First-principles data

crystal & space group & case & functional & remark & electron effective mass [m_e] \\
\hline
ZrSn2PtSe8 & P2/m & - & r²SCAN+D3(BJ) & - & 0.48 \\
Ga3PAsSb & Cm & - & DFT (PBEsol) & - & 0.04 \\
Al2B4PN5 & C222 & - & r2SCAN meta-GGA & doubtful & 0.39 \\
CsTlPb2Br6 & Pmn21 & - & AM05 & - & 0.57 \\
BiSbSeTe2 & R3m & freestanding sheet, 3 layers & PBE+D3(BJ) & - & 0.08 \\
InGaS2 & R3m & freestanding sheet, 3 layers & SCAN & - & 0.23 \\
InAlS3 & R-3 & - & PBE+D3 & - & 0.12 \\
ZrSe2 & - & freestanding sheet & GFN1-xTB (tight binding) & - & 0.89 \\
SnBiSbTe4 & C2/m & sheet, 1 layer & DFT (PBE) & - & 0.11 \\
Cd2Zn2Se3Te & Cm & - & PBE+D3 & - & 0.07 \\
NaLi2C3 & Imm2 & - & DFT (PBEsol) & - & 0.83 \\
In3SbS4 & I-43m & - & WC & - & 0.32 \\